Within HISS, H interstitial in amorphous In-Hf-O (In:Hf = 5:1) (remark: a learned potential made the glass; leaves out levels buried in the valence band) is found to have a standard deviation across sites of the occupied Kohn–Sham hydrogen level, in the -1 charge state of 0.19 eV.